Crystal	Symmetry	System	Method	Remark	Result
LuNiGa₅	P4/mmm	-	HSE06 hybrid DFT	without LO-TO splitting	highest optical phonon frequency at Γ 236 1/cm
MgSnO₂	Pmn2₁	at the lattice parameters of CdSnO₂	DFT (PBEsol)	-	average electron effective mass 0.54 m0
Ba₃Sc₂Cu₂O₅S₂	I4/mmm	-	r2SCAN meta-GGA	-	average electron effective mass 0.46 m0
AgAu₃Ga₄O₈	R3̄m	-	r2SCAN meta-GGA	-	direction-averaged hole mass mh (harmonic mean) 0.378 m0